Calculated properties

When Ti4CdAu in Pmmn is calculated with GGA-PBEsol, the E_f is -0.21 eV atom⁻¹.